{"formula": "rhombohedral AlAs₄Ga₆P₃", "sg": "No. 160", "xc": "GFN1-xTB (tight binding)", "polycrystalline shear modulus in the Voigt-Reuss-Hill approximation [GPa]": 32.93, "VRH-averaged elastic modulus E [GPa]": 84.00, "C11 [GPa]": 112.1, "C12 [GPa]": 41.59, "C13 [GPa]": 34.02, "C33 [GPa]": 117.6}